DFT results

Crystal & Space group & Functional & Result \\
\hline
GaBNP & Pmn21 & DFT-PBEsol & ΔEf -0.5 eV atom⁻¹ \\
NaSb2NbO6 & P4mm & optB86b-vdW & orientationally averaged effective hole mass (harmonic average) 1.132 mₑ \\